Computed values

formula, symmetry, system, method, result
NbSnSe₄, C2/m, "sheet, 1L", r2SCAN+D3(BJ), avg. NN distance rNN 2.627 angstrom; thickness between the outermost atoms 3.108 angstrom; length of lattice vector a 3.658 angstrom; b-axis length 6.705 angstrom
NiYb, -, "(010) film, about 10 Å thick, with Pt for the outermost Ni", PBEsol, avg. NN distance rNN 2.627 angstrom; thickness between the outermost atoms 8.063 angstrom; minimum distance d_min from a substitution site to any atom in the rest of the slab 2.467 angstrom